First-principles data

crystal & symmetry & method & remark & mixing energy relative to YTiPd6 and YTiCu6 in the Pmm2 structure [meV per atom] \\
\hline
YTiCu3Pd3 & Pm & r²SCAN & doubtful: the cell and its end members may not have kept one structure & -25.45 \\